DFT results

Crystal & Symmetry & System & Method & Remark & Result \\
\hline
YPo & Fm$\bar{3}$m, no. 225 & - & HSE06 & - & mean density of states in a window of roughly ±0.4 eV centred on E$_{F}$ 0.570 states/eV per atom \\
Y$_{5}$In$_{3}$ & C2/c, no. 15 & hafnium at the yttrium position ($\mathrm{Hf_{Y}}$) (6-fold site), 1/20 substitution & r2SCAN+D3(BJ)-ATM & doubtful: the average over energy may be far from the value at the Fermi level itself, and can even change the other way & mean density of states in a window of roughly ±0.4 eV centred on E$_{F}$ 0.800 states/eV per atom \\
Sn$_{2}$TaSe$_{6}$ & R$\bar{3}$, no. 148 & - & LDA & - & mean density of states in a window of roughly ±0.4 eV centred on E$_{F}$ 0.387 states/eV per atom \\
Y$_{5}$Co$_{2}$Cu & Fmmm, no. 69 & - & GGA-PBEsol & doubtful: it relaxed to a cell whose proportions differ from the given one's by over 8% & mean density of states in a window of roughly ±0.4 eV centred on E$_{F}$ 1.050 states/eV per atom \\
SrNi$_{2}$Ge & P6$_{3}$/mmc, no. 194 & neutral germanium on the nickel site ($\mathrm{Ge_{Ni}}$), 32-site supercell & vdW-DF-cx & - & mean density of states in a window of roughly ±0.4 eV centred on E$_{F}$ 0.601 states/eV per atom \\
ordered Hf$_{0.25}$Zr$_{1.75}$S & Cmc2$_{1}$, no. 36 & dopants far apart & GFN1-xTB (tight binding) & - & mean density of states in a window of roughly ±0.4 eV centred on E$_{F}$ 4.094 states/eV per atom; pair association energy (negative favors association) -1.446 eV \\
Sc2CoGa & P4/mmm & neutral Sc vacancy, 32-atom cell & r²SCAN & - & mean density of states in a window of roughly ±0.4 eV centred on E$_{F}$ 0.467 states/eV per atom; spin polarization ratio near the Fermi energy 21.65 %; total magnetic moment per cell 6.509 μ_B; maximum spin magnetic moment on a single atom 1.480 μ_B \\
YPdZn & P31m, no. 157 & hafnium at the yttrium position ($\mathrm{Hf_{Y}}$), 1/9 substitution & r²SCAN & - & mean density of states in a window of roughly ±0.4 eV centred on E$_{F}$ 0.635 states/eV per atom \\